According to LAK on r2SCAN geometries, an O atom (bonded to 2 Ga and 2 Zn; to 2 Ga and 1 Zn without the defect; 3.29 Å from the defect) at an O vacancy (charge +2; the missing O was bonded to 1 Ga and 2 Zn; nearest metals Ga at 2.2 Å, Zn at 2.4 Å, Zn at 2.6 Å, Ga at 3.2 Å and Ga at 3.5 Å) in amorphous In-Ga-Zn oxide (In:Ga:Zn = 1:4:1) (remark: such values missed their lab check; a learned potential made the glass; includes a lasting rearrangement of the glass; the sign means little, as η is near 1) has a ¹⁷O quadrupole coupling constant (C_Q) of -3.60 MHz.
According to HSE06 on r2SCAN geometries, an O atom (bonded to 1 In and 3 Zn; 3.44 Å from the defect) at an O vacancy (charge +2; the missing O was bonded to 3 In and 1 Zn; nearest metals In at 2.2 Å, Zn at 2.4 Å, In at 2.4 Å, In at 2.5 Å and Zn at 2.8 Å) in amorphous multicomponent oxide with In, Ga and Zn cations in a mole ratio of 2:1:3 (remark: such values missed their lab check; a learned potential made the glass) has a ¹⁷O quadrupole coupling constant (C_Q) of 2.25 MHz.